Calculated properties

Q: What does r²SCAN give for MgTi$_2$Cu$_2$P$_4$ (#164)?
A: The E$_{form}$ is -0.76 eV per atom.

Task: estimate the r²SCAN result for KB$_2$PO$_6$ (#4).
Answer: E$_{form}$ -2.51 eV per atom

Task: estimate the r2SCAN+U result for LiMnFeO$_4$ (#74).
Answer: E$_{form}$ -1.94 eV per atom

Q: What does r²SCAN give for TiGeO$_3$ (#148)?
A: The E$_{form}$ is -2.45 eV per atom.